First-principles data

Q: What does HISS give for a (010) slab of ordered Cd₀.₇₅Hg₀.₂₅O [Pmn2₁] (t_film = 12.7 Å) (remark: doubtful: it includes the strain energy of another functional's geometry)?
A: The surface energy per unit area is 0.71 J m-2.

Q: What does DFT-LDA give for the (11-20) surface of RbK5As2 [P3m1] (5.8 Å film)?
A: The ionisation energy is 2.19 eV.

Q: What does r2SCAN+D3(BJ) give for a neutral vacant zirconium site (site 3 of 3) in S₄Te₂Zr₃ [P3m1] (supercell size: 36 atoms) (remark: doubtful: the cell, or its vacuum, may be too small for this result)?
A: The mean density of states in a window of roughly ±0.4 eV centred on EF is 0.225 states/eV per atom.

Q: What does DFT-LDA give for a neutral iridium-on-nickel antisite defect in Hf₅IrNi₂ intermetallic [Fmmm] (supercell size: 32 atoms)?
A: The mean density of states in a window of roughly ±0.4 eV centred on EF is 0.992 states/eV per atom.

Q: What does r²SCAN give for a neutral Zn vacancy (site 6 of 7) in MgZn7O8 [Cm] (32-atom cell, from the pure elements)?
A: The ΔEf is 6.07 eV.

Task: estimate the HSE result for ordered In₀.₅Al₀.₅P₀.₅Sb₀.₅ [P1].
Answer: calculated largest Eg near the Fermi energy 0.664 eV and calculated HOMO-LUMO energy gap ΔEHL 0.664 eV

Q: What does HSE give for a (101) slab of FPRaZn [P4/nmm] (t_film = 7.6 Å)?
A: The CBM depth below vacuum is 2.64 eV.

Task: estimate the r²SCAN result for a zinc dopant on a nickel site in Hf₃NiSi₃ (hafnium nickel silicide) [C2/m] (substituted fraction x = 1/6) (remark: doubtful: the average over energy may be far from the value at the Fermi level itself, and can even change the other way).
Answer: mean density of states in a window of roughly ±0.4 eV centred on EF 0.390 states/eV per atom

Q: What does r²SCAN give for a (100) film of LaRhPdSbAs (about 9 Å thick (on the ordered crystal's own axes), with Ir for the outermost Rh)?
A: The mean density of states in a window of roughly ±0.2 eV centred on EF is 0.507 states/eV per atom.

Task: estimate the PET-OMat-S (machine-learned potential) result for a neutral vacant magnesium site in MgScAu₄Al₂ intermetallic [R3̄m] (32-atom supercell, elemental reference states).
Answer: ΔEf 1.09 eV

Q: What does GGA-PBEsol give for HfSnS₄ (hafnium tin sulfide) [Imma]?
A: The longitudinal acoustic velocity (polycrystalline average) is 3.814 km s⁻¹, the transverse elastic wave velocity in the polycrystal is 2.237 km s⁻¹ and the Debye characteristic temperature from elastic data is 260.5 K.

Q: What does HISS give for a zirconium dopant on a bismuth site (site 1 of 2) in Ca₂Bi₂O₇ (calcium bismuth oxide) [Imma] (substituted fraction x = 1/8)?
A: The calculated largest Eg near the Fermi energy is 1.264 eV, the calculated HOMO-LUMO energy gap ΔEHL is 0.620 eV, the total magnetic moment per cell is 1 μ_B and the highest spin moment of any atom is 0.445 μ_B.